DFT results

compound & case & theory & mean nearest-neighbor separation [Å] & thickness t measured between outermost atomic centres [Å] & distance from a substituent to the closest unsubstituted atom of the slab [Å] \\
\hline
AgLa$_5$Zn$_4$ & (110) surface slab, approx. thickness 8 Å, Cu instead of the outermost Ag & DFT (PBEsol) & 3.097 & 5.204 & 2.917 \\